| crystal | functional | remark | result |
|---|---|---|---|
| CuTe(001) on top of Cu₁₅Si₄(100) | r²SCAN+rVV10 | - | work of separation 0.830 J/m²; shortest distance across 2.53 Å; contact potential -0.204 eV |
| YPt₃(110) on top of YN(100) | r²SCAN+rVV10 | this method failed a lab check: work of separation | work of separation 2.51 J/m² |
| P-3m1 BaMg2P2(0001) on P-3m1 BaMg2Bi2(0001) | r²SCAN+rVV10 | - | work of separation 0.840 J/m²; shortest distance across 2.73 Å; interface dipole -0.660 eV |
| Fm-3m GeTe(100) on F-43m AgI(100) | r²SCAN+rVV10 | - | work of separation 0.327 J/m²; shortest distance across 2.83 Å; interface dipole -0.702 eV |
| Au(100) on top of Mo₂B(211) | r²SCAN+rVV10 | - | work of separation 3.20 J/m²; shortest distance across 2.16 Å; contact potential 0.384 eV |
| PbS(111) on top of K₂S₃(110) | r²SCAN+rVV10 | - | work of separation 0.442 J/m²; shortest distance across 3.09 Å; interface dipole 0.200 eV |
| Li(100) on top of ScSe(100) | r²SCAN+rVV10 | - | work of separation 0.716 J/m²; shortest distance across 2.39 Å; contact potential 0.0675 eV |
| SnS₂(0001) on top of PdF₄(110) | r²SCAN+rVV10 | - | work of separation 0.295 J/m²; shortest distance across 2.69 Å; interface dipole -2.15 eV |
| A15 W(110) on top of Fe₃Al₂Si₄(010) | r²SCAN+rVV10 | - | work of separation 5.25 J/m²; shortest distance across 2.46 Å; contact potential -0.442 eV |
| Na(100) on top of Fe₃O₄(100) | r²SCAN+rVV10 | - | work of separation 1.81 J/m²; shortest distance across 2.22 Å; contact potential -2.19 eV |
| Pt₃Si(110) on top of BaSe(100) | r²SCAN+rVV10 | this method failed a lab check: work of separation | work of separation 1.21 J/m² |
| Pnna GeAsSe(001) on P4/nmm BaHCl(001) | r²SCAN+rVV10 | - | work of separation 0.208 J/m²; shortest distance across 3.42 Å; interface dipole -0.194 eV |
| hexagonal MoS₂(0001) on top of La₂Si₂O₇(011) | r²SCAN+rVV10 | - | work of separation 0.343 J/m²; shortest distance across 3.15 Å; interface dipole 0.692 eV |
| PdSb₂(100) on top of Cu(111), lattice match 2 | r²SCAN+rVV10 | - | work of separation 1.84 J/m²; shortest distance across 2.46 Å; contact potential -0.340 eV |
| Ge₄As₂Te₇(0001) on top of MgTi₂O₅(001) | r²SCAN+rVV10 | - | work of separation 0.358 J/m²; shortest distance across 2.98 Å; interface dipole 0.0450 eV |
| Pnma Ni2Si(001) on P4/nmm LiOH(001) | r²SCAN+rVV10 | this method failed a lab check: work of separation | work of separation 0.493 J/m² |
| I4/mmm Ca2ZnN2(001) on P-4m2 InGaAs2(100) [zincblende (110)] | r²SCAN+rVV10 | - | work of separation 0.730 J/m²; shortest distance across 2.26 Å; interface dipole -2.34 eV |
| VN(100) on top of BaWO₄(001) | r²SCAN+rVV10 | this method failed a lab check: work of separation | work of separation 0.647 J/m² |
| P-4m2 InGaSb2(100) [zincblende (110)] on Fm-3m BaF2(110) | r²SCAN+rVV10 | - | work of separation 0.499 J/m²; shortest distance across 1.95 Å; interface dipole 2.59 eV |
| Pm-3m MgAu(111) on P-3m1 CaI2(0001) | r²SCAN+rVV10 | this method failed a lab check: work of separation | work of separation 0.298 J/m² |
| SmRh(100) on top of BaSrTi₂O₆(110) [perovskite (100)] | r²SCAN+rVV10 | this method failed a lab check: work of separation | work of separation 2.23 J/m² |
| Pm-3m VIr3(100) on Fm-3m LaSe(100) | r²SCAN+rVV10 | - | work of separation 2.84 J/m²; shortest distance across 2.69 Å; contact potential 2.84 eV |
| C2/m NbSb2(20-1) on Pnnm InS(010) | r²SCAN+rVV10 | this method failed a lab check: work of separation | work of separation 1.07 J/m² |
| SrPd₂(110) on top of InGaP₂(112) [zincblende (110)] | r²SCAN+rVV10 | this method failed a lab check: work of separation | work of separation 1.92 J/m² |
| SiC(110) [F4̄3m] on top of CdZnTe₂(112) [zincblende (110)] | r²SCAN+rVV10 | - | work of separation 1.19 J/m²; shortest distance across 2.04 Å; interface dipole 0.445 eV |
| Cu(001) on LiYF₄(112) | r²SCAN+rVV10 | this method failed a lab check: a work of adhesion's change between two substrates | work of separation 0.490 J/m²; work of adhesion (at most twice the metal's surface energy) 0.492 J/m²; contact angle 139 degrees |
| NaCl(100) on top of CuInSe₂(110) | r²SCAN+rVV10 | - | work of separation 0.299 J/m²; shortest distance across 2.70 Å; interface dipole -1.38 eV |
| MoSi₂(110) on top of ZnTiO₃(0001) | r²SCAN+rVV10 | this method failed a lab check: work of separation | work of separation 0.932 J/m² |
| Sn(110) on top of FeSi(110) | r²SCAN+rVV10 | this method failed a lab check: work of separation | work of separation 2.44 J/m² |
| TiAl(101) on top of HoRh(110) | r²SCAN+rVV10 | - | work of separation 2.98 J/m²; shortest distance across 2.44 Å; contact potential 0.656 eV |
| ZnGeP₂(110) on top of hexagonal BN(0001) | r²SCAN+rVV10 | - | work of separation 0.266 J/m²; shortest distance across 3.31 Å; interface dipole 0.298 eV |
| Ni(111) on top of TaNi₃(001) | r²SCAN+rVV10 | - | work of separation 4.71 J/m²; shortest distance across 2.36 Å; contact potential -0.00563 eV |